* monoclinic HgMgO$_8$W$_2$ in P2: TPSS (remark: doubtful: it includes the strain energy of another functional's geometry) formation enthalpy -1.92 eV/atom
* W2B in I4/mcm: SevenNet-l3i5 (machine-learned potential) formation enthalpy -0.30 eV/atom [experiment: formation enthalpy = -87 kJ/mol (single crystal)]
* CeCo3Ag2 in P6/mmm: PBEsol (remark: doubtful) formation enthalpy 0.18 eV/atom
* tetragonal NSn$_2$ in I4$_1$/amd: PBEsol formation enthalpy 0.35 eV/atom